DFT results

With PBEsol on HSE06 geometries, we obtain for the point defect Ag_In in cubic diindium trioxide (charge +1, spin 1/2, on the In site with 6 O at a mean 2.18 Å, about Ci symmetry, nucleus: In with 6 O at 2.13 to 2.28 Å, 3.37 Å from the atom with the most spin, mean of 2 alike) (remark: the isotropic part lacks core polarization) an isotropic ¹¹⁵In hyperfine coupling a of -52.1 MHz and an axial ¹¹⁵In hyperfine coupling b (A∥ = a + 2b) of -0.56 MHz.